[HSE06] monoclinic AgBi₃O₆ [P2₁/c, monoclinic]: calculated minimum direct energy gap = 2.31 eV, calculated E_g^SOC = 2.17 eV, calculated smallest direct gap including spin–orbit coupling (SOC) = 2.24 eV
[HSE06] monoclinic K₂SmYO₄ [P2/m, monoclinic] (remark: 4f levels left out): calculated minimum direct energy gap = 5.40 eV
[HSE06] trigonal Er₂O₂(CN₂) [P-3m1, trigonal] (remark: 4f levels left out): calculated minimum direct energy gap = 5.24 eV
[HSE06] rhombohedral TlInICl [R3m, rhombohedral]: calculated minimum direct energy gap = 2.07 eV, calculated E_g^SOC = 1.84 eV, calculated smallest direct gap including spin–orbit coupling (SOC) = 1.90 eV